crystal & space group & system & method & result \\
\hline
tetragonal Ag7Cu & I4/mmm, No. 139 & neutral O interstitial, 32 atoms/cell & r²SCAN & density of electronic states g(E) within roughly 0.4 eV on either side of the Fermi level 0.264 states/eV per atom \\
monoclinic KCu3Se2 & C2/m, No. 12 & neutral vacant Se site (4-fold site), 36-atom host supercell, chemical potentials taken from the elemental phases & GGA-PBEsol & ΔE_f 2.1 eV \\